DFT results

Task: estimate the DFT-r2SCAN result for silicon on the aluminum site in AlGaIn2As4 [R3m] (1 in 4).
Answer: a-axis lattice constant 4.176 angstrom, c-axis lattice parameter 40.86 angstrom, average of the 4 shortest interatomic distances from the doping site 2.470 angstrom and volumetric strain based on volume per atom 0.417 %